First-principles data

## Na$_3$Sc$_7$S$_{12}$ (C2/m, monoclinic), temperature: 300, bands: hse06, carriers: holes, doping: 19
phonons at Γ and the response to a field (r2SCAN) results
relative permittivity ε$_r$ (static, AMSET input): 16.5
ħω_po: 44 meV

## KLiS (P4/nmm, tetragonal)
phonons at Γ and the response to a field (r2SCAN) results
relative permittivity ε$_r$ (static, AMSET input): 7.7
ħω_po: 36 meV

## Li$_2$Ca$_2$Se$_3$ (R$\bar{3}$m, rhombohedral), temperature: 300, bands: hse06, carriers: holes, doping: 19
phonons at Γ and the response to a field (r2SCAN+rVV10) results
relative permittivity ε$_r$ (static, AMSET input): 9.5
ħω_po: 36 meV

## YAgTe$_2$ (P$\bar{3}$m1, trigonal), temperature: 300, carriers: holes, doping: 19
phonons at Γ and the response to a field (r2SCAN+rVV10) results
relative permittivity ε$_r$ (static, AMSET input): 22.2
ħω_po: 17 meV

## sulvanite-type copper tantalum sulfide, temperature: 300, bands: hse06, carriers: electrons, doping: 19
phonons at Γ and the response to a field (r2SCAN) results
relative permittivity ε$_r$ (static, AMSET input): 6.1
ħω_po: 47 meV

## Ba$_2$MgCdTe$_4$ (Pmc2$_1$, orthorhombic), temperature: 300, bands: hse06, carriers: electrons, doping: 19
phonons at Γ and the response to a field (r2SCAN) results
relative permittivity ε$_r$ (static, AMSET input): 15.2
ħω_po: 14 meV

## CaSiAsBr$_3$ (P3m1, trigonal), temperature: 300, carriers: holes, doping: 19
phonons at Γ and the response to a field (r2SCAN+D3) results
relative permittivity ε$_r$ (static, AMSET input): 6.2
ħω_po: 30 meV

## SrCu$_2$O$_2$ (I4$_1$/amd, tetragonal), temperature: 300, bands: hse06, carriers: holes, doping: 19
phonons at Γ and the response to a field (r2SCAN) results
relative permittivity ε$_r$ (static, AMSET input): 13.5
ħω_po: 29 meV

## CuBe$_2$BS$_4$ (Pc, monoclinic), temperature: 300, bands: hse06, carriers: holes, doping: 19
phonons at Γ and the response to a field (r2SCAN) results
relative permittivity ε$_r$ (static, AMSET input): 7.8
ħω_po: 74 meV

## InAlI$_4$ (I4$_1$/a, tetragonal), temperature: 300, bands: hse06, carriers: holes, doping: 19
phonons at Γ and the response to a field (r2SCAN+rVV10) results
relative permittivity ε$_r$ (static, AMSET input): 14.5
ħω_po: 9 meV

## NaScS2 (R-3m), temperature: 300, bands: hse06, carriers: holes, doping: 19
phonons at Γ and the response to a field (r2SCAN) results
relative permittivity ε$_r$ (static, AMSET input): 14.2
ħω_po: 44 meV

## RbAuS (Cmcm, orthorhombic), temperature: 300, bands: hse06, carriers: holes, doping: 19
phonons at Γ and the response to a field (r2SCAN) results
relative permittivity ε$_r$ (static, AMSET input): 8.4
ħω_po: 12 meV

## LiRhSeS (P3m1, trigonal), temperature: 300, bands: hse06, carriers: holes, doping: 19
phonons at Γ and the response to a field (r2SCAN) results
relative permittivity ε$_r$ (static, AMSET input): 17.9
ħω_po: 39 meV

## BaAlGeH (P3m1), temperature: 300, bands: hse06, carriers: holes, doping: 19
phonons at Γ and the response to a field (r2SCAN) results
relative permittivity ε$_r$ (static, AMSET input): 18.0
ħω_po: 28 meV

## KY2CuS4 (Cmcm), temperature: 300, bands: hse06, carriers: holes, doping: 19
phonons at Γ and the response to a field (r2SCAN) results
relative permittivity ε$_r$ (static, AMSET input): 13.6
ħω_po: 34 meV

## RbScTe$_2$ (R$\bar{3}$m, rhombohedral)
phonons at Γ and the response to a field (r2SCAN+rVV10) results
relative permittivity ε$_r$ (static, AMSET input): 13.4
ħω_po: 24 meV

## thallium indium selenide (TlInSe$_2$) (R3m, rhombohedral), temperature: 600, carriers: electrons, doping: 19
phonons at Γ and the response to a field (r2SCAN+rVV10) results
relative permittivity ε$_r$ (static, AMSET input): 32.0
ħω_po: 19 meV

## Ge$_2$TeSe (R3m, rhombohedral), temperature: 600, bands: hse06, carriers: holes, doping: 19
phonons at Γ and the response to a field (r2SCAN+rVV10) results
relative permittivity ε$_r$ (static, AMSET input): 73.3
ħω_po: 21 meV

## KTaN$_2$ (Pna2$_1$, orthorhombic), temperature: 300, bands: hse06, carriers: holes, doping: 19
phonons at Γ and the response to a field (r2SCAN) results
relative permittivity ε$_r$ (static, AMSET input): 10.7
ħω_po: 57 meV

## NaAsTe$_2$ (R$\bar{3}$m, rhombohedral), temperature: 600, carriers: holes, doping: 19
phonons at Γ and the response to a field (r2SCAN+rVV10) results
relative permittivity ε$_r$ (static, AMSET input): 93.2
ħω_po: 22 meV

## olivine-type beryllium aluminum oxide, temperature: 300, bands: hse06, carriers: holes, doping: 19
phonons at Γ and the response to a field (r2SCAN) results
relative permittivity ε$_r$ (static, AMSET input): 8.8
ħω_po: 102 meV

## InGeSbO$_6$ (P4$_2$nm, tetragonal), temperature: 300, bands: hse06, carriers: holes, doping: 19
phonons at Γ and the response to a field (r2SCAN) results
relative permittivity ε$_r$ (static, AMSET input): 12.6
ħω_po: 69 meV

## Mg$_2$PoI$_2$ (R$\bar{3}$m, rhombohedral), temperature: 300, bands: hse06, carriers: holes, doping: 19
phonons at Γ and the response to a field (r2SCAN+rVV10) results
relative permittivity ε$_r$ (static, AMSET input): 11.5
ħω_po: 30 meV

## CuBe2GaS4 (I-4), temperature: 300, bands: hse06, carriers: holes, doping: 19
phonons at Γ and the response to a field (r2SCAN) results
relative permittivity ε$_r$ (static, AMSET input): 8.4
ħω_po: 50 meV

## Ge$_2$SbP$_3$ (Pnma, orthorhombic), temperature: 300, bands: hse06, carriers: holes, doping: 19
phonons at Γ and the response to a field (r2SCAN) results
relative permittivity ε$_r$ (static, AMSET input): 10.6
ħω_po: 32 meV

## PdPt$_2$S$_6$ (P2$_1$/c, monoclinic), temperature: 300, bands: hse06, carriers: holes, doping: 19
phonons at Γ and the response to a field (r2SCAN+rVV10) results
relative permittivity ε$_r$ (static, AMSET input): 10.8
ħω_po: 27 meV

## RbK2P (Fm-3m), temperature: 600, carriers: holes, doping: 21
phonons at Γ and the response to a field (r2SCAN+rVV10) results
relative permittivity ε$_r$ (static, AMSET input): 14.4
ħω_po: 22 meV

## defect chalcopyrite zinc indium selenide, temperature: 300, bands: hse06, carriers: holes, doping: 19
phonons at Γ and the response to a field (r2SCAN) results
relative permittivity ε$_r$ (static, AMSET input): 10.1
ħω_po: 25 meV

## Cu$_2$PdWTe$_4$ (P$\bar{4}$2m, tetragonal), temperature: 300, bands: hse06, carriers: electrons, doping: 19
phonons at Γ and the response to a field (r2SCAN) results
relative permittivity ε$_r$ (static, AMSET input): 11.3
ħω_po: 16 meV

## CsRbPtC$_2$ (P3m1, trigonal), temperature: 300, carriers: holes, doping: 19
phonons at Γ and the response to a field (r2SCAN+rVV10) results
relative permittivity ε$_r$ (static, AMSET input): 11.9
ħω_po: 13 meV

## CaAlTeBr3 (P3m1), temperature: 300, carriers: holes, doping: 19
phonons at Γ and the response to a field (r2SCAN+D3) results
relative permittivity ε$_r$ (static, AMSET input): 6.2
ħω_po: 25 meV

## Cd4ZnTe5 (I-4), temperature: 300, bands: hse06, carriers: electrons, doping: 19
phonons at Γ and the response to a field (r2SCAN+rVV10) results
relative permittivity ε$_r$ (static, AMSET input): 10.5
ħω_po: 21 meV